## LaTi2Al20 (space group Fd-3m)
optB86b-vdW results
E_form: -0.26 eV atom⁻¹